Calculated properties

PET-OMat-S (machine-learned potential) gives a free-standing 2D crystal of Sb2SeTe2 (ε_biax = +2.25% in plane) a wavenumber of the lowest-lying optical phonon at the Brillouin zone centre (negative if imaginary) of 45.61 cm^-1.
MACE-MPA-0 (machine-learned potential) predicts that TaSbO5 in I4mm has a volume per atom of 19.0 Å³/atom.
DFT-PBEsol predicts that GaInN2 in R-3m has a me* of 0.28 mₑ.
DFT-PBEsol predicts that GaAlN2 in P3m1 has a volume per atom of 10.9 Å³/atom.